First-principles data

Y6InGaN8 in C2/m, +1.6% uniaxial strain along [010]; MACE-MPA-0 (machine-learned potential); volume per atom: 14 Å^3/atom